Computed values

compound	symmetry	system	functional	remark	result
NbAs	I4_1md, no. 109	unsupported (112) film with a thickness of 1.81 nm, made, 16 atomic layers, unlike faces with the top one Nb-terminated, 300 K, current along [1-10], by projection on atomic spheres	r²SCAN	magnetic here, unlike the bulk, perhaps spuriously; functionals differ widely on its moments; another spin state competes; the density wasn't fully converged	ballistic conductance projected onto layer 1 from the top (Nb), normalised to the total 18.5 %; ballistic conductance projected onto layer 2 from the top (As), normalised to the total 1.3 %; ballistic conductance projected onto layer 3 from the top (Nb), normalised to the total 9.8 %; ballistic conductance projected onto layer 4 from the top (As), normalised to the total 1.0 %; ballistic conductance projected onto layer 5 from the top (Nb), normalised to the total 6.8 %; ballistic conductance projected onto layer 6 from the top (As), normalised to the total 0.7 %
dehydrated amorphous SiO2 with strained, exposed Si sites and 1.4 free OH/nm²	-	C atom (bonded to H, 2 C and Mo; one of 12 alike) of intact adsorbed Mo(C6H6)2, coverage 0.69 per nm²	r2SCAN+rVV10	one small patch, and a learned potential made the glass; the surface is metastable, as it has a lower form	internuclear distance of the carbon-hydrogen bond 1.08 angstrom; d_min(C–C) 1.40 angstrom; C-C bond length (max) 1.42 angstrom; internuclear distance of the carbon-molybdenum bond 2.32 angstrom; height relative to the topmost heavy atom of the surface before adsorption 0.6 angstrom
one B atom on free-standing monolayer h-BN with a four-atom hole (one B and its three neighbours)	-	at the transition state for passing through	r2SCAN+rVV10	bonds of the sheet break open; changing places with one of the sheet's atoms may be far easier	distance from the midplane of the sheet 0.00 angstrom; q_Bader(B) -1.07 e; m_B within the PAW augmentation sphere 0.29 Bohr magnetons; shortest distance from the guest B to the sheet's B 1.55 Å; maximum atomic displacement in the sheet 0.41 angstrom; E_def(sheet) 2.24 eV
NbSi2	P6_222, no. 180	vacancy-assisted Ni migration, on Si's site, paired with a vacancy of Si, rich limits set by the pure elements or spontaneous vacancies, ignoring other compounds	RPBE on r2SCAN geometries	the same calculation in r2SCAN missed its lab check; diffusion in real samples may be far faster	activation energy for diffusion including vacancy formation in the niobium-rich limit 2.22 eV; activation energy for diffusion including vacancy formation in the silicon-rich limit 3.01 eV
NiSi2	Fm-3m	dissolved Sn, rich limits set by the pure elements or spontaneous vacancies, ignoring other compounds	optB86b-vdW on r2SCAN geometries	the same calculation in r2SCAN missed its lab check; this route is in doubt	equilibrium activation energy for diffusion by the Si vacancy mechanism, relative to its most stable site (Ni-rich limit) 0.90 eV; equilibrium E_a for Si-vacancy-assisted diffusion from the ground-state site, Si-rich 1.39 eV
manganese at the Σ13 (510)[001] symmetric tilt boundary of body-centered cubic Mo	-	one solute atom per 0.76 nm²	GGA-PBEsol	only its sign in r2SCAN was checked against measurements	Rice-Wang ΔW_sep per solute, most favorable free-surface site on either side of the fracture (< 0 embrittling) -0.17 eV
RhCl(CO)2 adsorbed on C2H5-precovered Rh(111) with 5.0 C2H5 per nm²	-	1.01 nm² cell	rev-vdW-DF2	the layer rearranges into a higher form than its reference, and a lower one may exist	shortest bond between an Rh atom of the adsorbate and an Rh atom of the surface 2.60 angstrom; shortest C–Rh bond length between adsorbate and surface 1.97 angstrom; shortest Cl–Rh bond length between adsorbate and surface 2.46 angstrom; maximum Rh-C bond length within the adsorbate 1.97 angstrom; maximum C-O bond length within the adsorbate 1.19 angstrom; rhodium–chlorine bond length in the adsorbate 2.56 angstrom
a-In2O3	-	O atom (bonded to 4 In; 3.40 Å from the defect) at an O vacancy (charge +2; the missing O was bonded to 4 In; nearest metals In at 2.5 Å, In at 2.5 Å, In at 2.5 Å, In at 2.7 Å and In at 3.5 Å)	LAK on r2SCAN geometries	such values missed their lab check; a learned potential made the glass	electric quadrupole coupling constant C_Q of the O-17 nucleus -0.83 MHz
CH3CH(CH3)OH adsorbed on Ru(0001) already carrying 11.8 F adatoms per square nanometre	-	1.02 nm² cell	rev-vdW-DF2	-	Bader net charge Q_ads 0.26 e; change in work function due to adsorption -0.91 eV; highest unscaled harmonic adsorbate frequency ω_max 3079 cm⁻¹
S adatom on the ferromagnetic Ni(111) surface	-	2.1 S atoms/nm², most stable site	rev-vdW-DF2	-	lowest of the three vibrational frequencies of S (host atoms fixed) 209 cm⁻¹; frequency ν of the second stiffest of the three localized S modes with the host held fixed 216 cm⁻¹; frequency ν of the stiffest of the three localized S modes with the host held fixed 349 cm⁻¹
amorphous Ga-Zn oxide (Ga:Zn = 1:1)	-	O atom (of a hydroxyl; neighbours Ga at 1.90 Å (which has 5 O), Zn at 2.02 Å (4 O); H at 0.973 Å; 0.97 Å from the defect) at interstitial H (charge +1; as a hydroxyl; nearest metals Ga at 2.4 Å, Ga at 2.4 Å, Zn at 2.5 Å, Zn at 2.6 Å and Zn at 2.9 Å)	r2SCAN with half a core hole	such values missed their lab check; a learned potential made the glass	O K-edge onset energy relative to that of the same atom in the defect-free cell 1.93 eV; change in oxygen K-edge X-ray absorption centroid energy from that of the same atom without the defect 0.97 eV
ZrSi2	Cmcm, no. 63	Ni interstitial	r²SCAN	not checked against measurements	dissolution energy of Ni, referenced to bulk Ni -1.11 eV